DFT results

Within r2SCAN+D3(BJ)-ATM, L10 VIr in P4/mmm is found to have a theoretical band gap of 0.00 eV.
half-Heusler GePdZr was studied in MACE-MPA-0+D3(BJ) (machine-learned potential) (remark: without LO-TO splitting), where its highest zone-center phonon frequency equals 216 cm-1.
The (100) facet of monoclinic AgLaSe3Sr in P21/m (15.3 Å film) was studied in LDA (remark: doubtful: it includes the strain energy of another functional's geometry), where its surface energy equals 0.81 J/m2.
The (110) facet of tetragonal BiInPt2Ti2 in I-42d (8.8 Å film) was studied in rMS-RPBEl, where its theoretical band gap equals 0.00 eV.
Within HSE06, In substituting for Mg (site 1 of 2) in Mg2PbMnO6 in R3 (1 in 8) (remark: doubtful) is found to have a net spin moment of the cell of 13 μB.
Within HSE06, a neutral Rb-site vacancy (V_Rb) in tetragonal Bi2KMg2Rb in P4mm (24-atom cell, from the pure elements) (remark: doubtful: it includes the strain energy of another functional's geometry) is found to have a formation energy of 1.88 eV.
The (110) facet of cubic Ba2SnZn in Fm-3m (11.6 Å film) was studied in HSE06 (remark: doubtful: the gap is so narrow that the bands may be crossed or inverted), where its theoretical band gap equals 0.11 eV.
Within PBEsol, the (11-20) facet of rhombohedral SSc2Te in R3m (7.5 Å film) is found to have a theoretical band gap of 0.00 eV.